MACE-MPA-0 (machine-learned potential) predicts that S7SbTa4 (space group P-6m2, no. 187) (dopant pair: middle) (remark: doubtful: it includes the strain energy of another functional's geometry) has a defect–defect interaction energy (negative if attractive) of 1.257 eV.
DFT-PBEsol gives InGa5AlSb7 (space group P1) (middle pair) a defect–defect interaction energy (negative if attractive) of -0.043 eV.
DFT-r2SCAN predicts that MgO7SSn2Zn3 (space group Cm, no. 8) (near pair) (remark: doubtful: the reference from which the result counts may be unsound) has a defect–defect interaction energy (negative if attractive) of -0.117 eV.
WC gives Ru4BeSn7 intermetallic (space group Imma, no. 74) (two solute atoms far from each other) (remark: doubtful: it includes the strain energy of another functional's geometry) a defect–defect interaction energy (negative if attractive) of -0.088 eV.
BEEF-vdW gives Sc9Hf6As2N10 (space group Cm) (far pair) (remark: doubtful: it includes the strain energy of another functional's geometry) a defect–defect interaction energy (negative if attractive) of -0.571 eV.
r²SCAN+D4 predicts that As16Li18Se2Th9 (space group C2/m, no. 12) (near pair) (remark: doubtful: it includes the strain energy of another functional's geometry) has a defect–defect interaction energy (negative if attractive) of 0.116 eV.
DFT-r2SCAN gives yttrium gold oxide (Y7AuO12) (space group P1, no. 1) (dopant pair: middle) (remark: doubtful: two programs disagree under PBEsol) a defect–defect interaction energy (negative if attractive) of -1.475 eV.
DFT (LDA) predicts that As14Au2Te19 (space group P1, no. 1) (dopant pair: middle) (remark: doubtful: it includes the strain energy of another functional's geometry) has a defect–defect interaction energy (negative if attractive) of -0.367 eV.
mBEEF predicts that N11OSc6Y6 (space group P1, no. 1) (two solute atoms far from each other) (remark: doubtful: it includes the strain energy of another functional's geometry) has a defect–defect interaction energy (negative if attractive) of 0.092 eV.
PET-OMAD-S (machine-learned potential) gives tantalum molybdenum gallium carbide (TaMo7Ga4C4) (space group C2/m, no. 12) (near pair) a defect–defect interaction energy (negative if attractive) of 0.052 eV.
DFT-PBEsol predicts that Mg2Al4Ti2SO11 (space group P1) (close pair) (remark: doubtful: the reference from which the result counts may be unsound) has a defect–defect interaction energy (negative if attractive) of -0.735 eV.
PET-OMat-S (machine-learned potential) predicts that Pt7S8Sb (space group C2, no. 5) (near pair) has a defect–defect interaction energy (negative if attractive) of -0.369 eV.
optPBE-vdW predicts that Ag3As2NO7Sc (space group Cm, no. 8) (two solute atoms far from each other) (remark: doubtful: it includes the strain energy of another functional's geometry) has a defect–defect interaction energy (negative if attractive) of -0.542 eV.
DFT-HSE06 gives scandium molybdenum nitride (Sc7MoN8) (space group P4/mmm, no. 123) (two solute atoms far from each other) (remark: doubtful: it includes the strain energy of another functional's geometry) a defect–defect interaction energy (negative if attractive) of -0.608 eV.
r²SCAN+SOC predicts that Ag3CdBi8S15 (space group P1) (middle pair) (remark: doubtful: it includes the strain energy of another functional's geometry) has a defect–defect interaction energy (negative if attractive) of 0.705 eV.
SevenNet-0 (machine-learned potential) predicts that hafnium molybdenum germanide (Hf10MoGe5) (space group C2/m, no. 12) (near pair) has a defect–defect interaction energy (negative if attractive) of -0.046 eV.
PET-OMAD-S (machine-learned potential) gives N5PSr4Ta2 (space group C2/c, no. 15) (two solute atoms far from each other) a defect–defect interaction energy (negative if attractive) of -0.419 eV.
TM predicts that zirconium vanadium bismuth carbide (Zr6V5BiC2) (space group R3m, no. 160) (two solute atoms far from each other) (remark: doubtful: it includes the strain energy of another functional's geometry) has a defect–defect interaction energy (negative if attractive) of 0.370 eV.
r²SCAN+SOC gives Ba9LaAu4Bi2 (space group P1) (close pair) (remark: doubtful: it includes the strain energy of another functional's geometry) a defect–defect interaction energy (negative if attractive) of -0.309 eV.
DFT-HSE06 gives Ge2MgSb7Te14 (space group Cm, no. 8) (two solute atoms far from each other) (remark: doubtful: it includes the strain energy of another functional's geometry) a defect–defect interaction energy (negative if attractive) of 0.070 eV.
DFT (LDA) gives La26As13Te11Br2 (space group P1) (close pair) (remark: doubtful: it includes the strain energy of another functional's geometry) a defect–defect interaction energy (negative if attractive) of 0.068 eV.
PET-OMat-S (machine-learned potential) gives Ni8CrIn7 (space group Fd-3m) (far pair) a defect–defect interaction energy (negative if attractive) of -0.049 eV.
HSE06+D3(BJ) predicts that In3PSi3Te8 (space group P1, no. 1) (near pair) (remark: doubtful: it includes the strain energy of another functional's geometry) has a defect–defect interaction energy (negative if attractive) of -0.005 eV.
optB88-vdW gives Sr2TaNb4CO8 (space group Fmm2) (middle pair) (remark: doubtful: it includes the strain energy of another functional's geometry) a defect–defect interaction energy (negative if attractive) of -0.190 eV.